Formula, Symmetry, Case, Functional, Remark, Result
monoclinic-phase (001) HfO2 on top of a-SiO2, -, Si atom (bonded to 3 O at 1.68 to 1.73 Å and 1 Hf at 3.00 Å; 1.4 Å from the defect's centre; 0.6 Å into the amorphous SiO2 from the interface) at an O vacancy (charge 0; 0.2 Å into the monoclinic HfO2 from the interface) in a stack, HSE06, one small model of the interface, intrinsic-atomic-orbital (IAO) charge of Si (ground state) 1.02 e
TiSi, Pnma, "Si lattice sites left vacant at random, 24% of Si sites, equivalent to 12.0 per 100 total lattice sites", r²SCAN on PBEsol geometries, "the lattice partly rebuilt itself on relaxing; a cell changed shape, which a film might not allow; not fully relaxed", density of states at the Fermi level 0.76 states/(eV atom)